Calculated properties

compound; symmetry; functional; energy offset between the first and second valence bands [eV]
Ba2Sr3As4; P2_1/c; r2SCAN+rVV10; 0.00
Nb3SBr6Cl; P3m1; r2SCAN+rVV10; 0.00
Rb2HgGeO4; I-4; r2SCAN; 0.29
CsRb2Ba2Br7; Imm2; r2SCAN+rVV10; 0.00
CaSeBr; C2/m; r2SCAN+rVV10; 0.37
SrLa5F17; P1; r2SCAN; 0.00
RbKAgP; P2_1/m; r2SCAN+rVV10; 0.16
Na5TlO4; Pbca; r2SCAN; 0.00